Q: What does r2SCAN give for Hf2GeN4 (I-42d)?
A: The formation energy is -1.2 eV per atom.

Task: estimate the SCAN+rVV10 result for In2Ga2AlSb5 (I-4m2).
Answer: formation energy -0.1 eV per atom